DFT results

optB88-vdW//rev-vdW-DF2 gives CH3CH2CH3* dissociation to CH3CH2CH2* + H* on the IrAl(110) surface exposing both Al and Ir (remark: not checked against measurements) a reaction energy (each species adsorbed separately) of 0.04 eV.
optB88-vdW//rev-vdW-DF2 predicts that the reaction cyclo[CCHCHCHCH]* → cyclo[CCCHCHCH]* + H* on Al-terminated Al3Ta(110) (remark: not checked against measurements) has a reaction energy (each species adsorbed separately) of 0.60 eV.
rev-vdW-DF2 gives the reaction H2O* → OH* + H* on Ni/Si-terminated NiSi(010) (axes b < a < c) (remark: not checked against measurements) a reaction energy (each species adsorbed separately) of -1.04 eV.
rev-vdW-DF2 gives the reaction Ti(CH3CH(CH3)O)(CH3C(CH3)O)* → Ti(CH3CH(CH3)O)* + CH3C(CH3)O* on Al-terminated γ-TiAl(110) (remark: this method puts whole depositions too far uphill) a reaction energy (each species adsorbed separately) of 0.66 eV.
optB88-vdW//rev-vdW-DF2 gives the reaction cyclo[CH2CH2CH2CHCH]* → cyclo[CH2CH2CHCHCH]* + H* on N-terminated ε-TaN(10-11) (remark: not checked against measurements) a reaction energy (each species adsorbed separately) of -0.58 eV.
optB88-vdW//r2SCAN+rVV10 gives the reaction Ru(CO)3(tmm·H)* + H2 → Ru(CO)2(tmm·H)(H2)* + CO on hydroxylated monoclinic ZrO2(-111), with 4.5 bridging OH per nm², carrying the product of O-H* + Ru(tmm)(CO)3 → O-Ru(CO)3(tmm·H)* (in-plane cell area 1.33 nm²) (remark: not checked against measurements) a reaction energy (from the separated reactants to the adsorbed products) of 0.65 eV, a reaction energy (from the separated reactants to the separated products) of 1.11 eV and a desorption energy of the gaseous product of 0.46 eV.
optB88-vdW//rev-vdW-DF2 gives the surface reaction cyclo[C(CH2CH3)(O)CHCHCHCH](ads) → cyclo[C(CH2CH3)(O)CHCCHCH](ads) + H(ads) on Rh(211) (remark: not checked against measurements) a reaction energy (each species adsorbed separately) of 0.30 eV.
r2SCAN+rVV10//rev-vdW-DF2 predicts that the bond scission of adsorbed NH2N that gives NH2* and N* on tungsten (110) (remark: not checked against measurements) has a reaction energy (each species adsorbed separately) of -2.12 eV.
optB88-vdW//rev-vdW-DF2 gives the reaction Ti(N(CH3)2)(NH3)(Cp)* → Ti(NH3)(Cp)* + N(CH3)2* on N/Ti-terminated TiN(100) (remark: this method puts whole depositions too far uphill) a reaction energy (each species adsorbed separately) of 0.93 eV.
optB88-vdW//rev-vdW-DF2 predicts that the reaction SiFN(CH3)2* → N(CH3)2* + SiF* on Si-terminated C54-TiSi2(111) (remark: not checked against measurements) has a reaction energy (each species adsorbed separately) of 0.25 eV.
RPBE//rev-vdW-DF2 gives the dissociation step *CH2C(O)CHC(C)O → *CH2C(O)CHCO + *C on the (0001) facet of Co (remark: not checked against measurements) a reaction energy (each species adsorbed separately) of 0.27 eV.
optB88-vdW//rev-vdW-DF2 predicts that the reaction SiN* → N* + Si* on Al/Co-terminated CoAl(110) (remark: not checked against measurements) has a reaction energy (each species adsorbed separately) of -0.07 eV.
optB88-vdW//rev-vdW-DF2 gives the reaction Ru(EtCp)(dmpd)* + O* → Ru(CH3C(CH)CHC(CH2)CH3)(EtCp)* + OH* on Ru(10-15) (dmpd: 2,4-dimethylpentadienyl) (remark: this method puts whole depositions too far uphill) a reaction energy (each species adsorbed separately) of -0.94 eV.
r2SCAN+rVV10 gives the reaction GeH2* → GeH* + H* (decomposition of an adsorbed fragment; the group's H moves to a surface Si atom that is two bonds from its site) bridging the two atoms of one dimer (Si and Si) on otherwise clean Si(001)-2×1 (2.36 nm² cell) (remark: not checked against measurements; the path was followed in a higher electronic state) a reaction energy of -0.38 eV.
r2SCAN+rVV10//rev-vdW-DF2 gives the decomposition of adsorbed Al(N(CH3)2)Cl2 to adsorbed AlCl2 and N(CH3)2 on aluminum-terminated RuAl(100) (remark: this method puts whole depositions too far uphill) a reaction energy (each species adsorbed separately) of 1.39 eV.
r2SCAN+rVV10//rev-vdW-DF2 predicts that the bond scission of adsorbed CHCHCCHCHO that gives CHCHCCHCO* and H* on copper (111) (remark: not checked against measurements) has a reaction energy (each species adsorbed separately) of 0.38 eV.
RPBE//rev-vdW-DF2 predicts that the SiH2Cl2* → SiHCl2* + H* step on the Si-terminated PtSi(011) slab (axes b < a < c) (remark: not checked against measurements) has a reaction energy (each species adsorbed separately) of -1.31 eV.
r2SCAN+rVV10 gives the reaction MoO2Cl* + H2 → MoHO2* + HCl on amorphous MoO3 with 4.1 OH per nm² (a model of molybdenum's native oxide), carrying the product of O-H* + MoO2Cl2 → O-MoO2Cl* + HCl (in-plane cell area 1.46 nm²) (remark: not checked against measurements; one patch of a glass that a learned potential made; the precursor's own reaction is doubtful) a reaction energy (from the separated reactants to the adsorbed products) of 0.92 eV, a reaction energy (from the separated reactants to the separated products) of 1.28 eV, a reaction energy (from the separated reactants to the separated products, with the surface annealed) of 1.09 eV and a desorption energy of the gaseous product of 0.36 eV.
optB88-vdW//rev-vdW-DF2 predicts that the RuH2(PF3)3* → RuH2(PF3)2* + PF3* step on ruthenium/silicon-terminated CsCl-type RuSi(110) (remark: this method puts whole depositions too far uphill) has a reaction energy (each species adsorbed separately) of -0.37 eV.
RPBE//rev-vdW-DF2 gives the surface reaction C2H6* → C2H5* + H* on the Si-terminated MnP-type RhSi(011) surface (axes b < a < c) (remark: not checked against measurements) a reaction energy (each species adsorbed separately) of -0.16 eV.
r2SCAN+rVV10//rev-vdW-DF2 gives the reaction IrCl(CO)2* → Ir(CO)2* + Cl* on Ir(111) (remark: this method puts whole depositions too far uphill) a reaction energy (each species adsorbed separately) of 0.13 eV.
rev-vdW-DF2//r2SCAN+rVV10 gives the etch step (*O)3Si(CH3) + HF(g) + H2O(g) → (*O)2SiF(CH3) + *OH + H2O(g) (HF breaking the Si-O back bond, with H2O as the proton's relay) on amorphous SiO2 with 4.1 Si-CH3 per nm² (at the Si that starts bonded to O at 1.62, O at 1.64, O at 1.67 and C at 1.85 Å, whose 1.62 Å bond breaks, 1.45 nm² cell) (remark: not checked against measurements; may include the release of crowding strain; one patch of a glass that a learned potential made; one site of one small amorphous model) a reaction energy (from the separated reactants to the separated products) of -0.15 eV and a reaction energy (from the separated reactants to the adsorbed products, before desorption) of -0.66 eV.
rev-vdW-DF2 gives the reaction Mo((CH3)3CN)2(N(CH3)2)2(NH)* + H* → Mo((CH3)3CN)2(N(CH3)2)(NH)* + HN(CH3)2* on Mo/N-terminated β-Mo2N(001) (remark: this method puts whole depositions too far uphill; the program warned about an electronic state) a reaction energy (each species adsorbed separately) of -1.53 eV.
rev-vdW-DF2 gives Cl transfer to the surface (SiH2Cl2* → SiH2Cl* + Cl*) on the Si-terminated NbSi2(10-12) slab with a preadsorbed I layer of 5.2 atoms nm⁻² (slab cell with a surface area of 1.53 nm²) (remark: not checked against measurements; the surface itself rearranges) a reaction energy (each species adsorbed separately) of -0.58 eV.